First-principles data

Compound, Case, Functional, Remark, Transition-state energy (relative to the separated reactants) [eV], "Shift of the transition-state energy by the inhibitor (inhibited less uninhibited surface, each at its best site) [eV]"
a-SiO2 slab with 4.1 surface OH per nm², "reaction Ru(acac)2(CO)2 → Ru(acac)2(CO)* + CO (Ru(acac)2(CO)2 = bis(acetylacetonato)dicarbonylruthenium) at a full inhibitor layer of acetic acid (bound by AcOH + OH* → C2H3O2* + H2O; 3.4 per nm²), 1.45 nm² supercell", r²SCAN+rVV10, not checked against measurements; an unconfirmed saddle; one patch of a glass that a learned potential made; the slab has a lower form, 1.20, 0.39